Calculated properties

BaCuPSe4 in I-4 / r²SCAN0 / calculated band-gap energy: 3.2 eV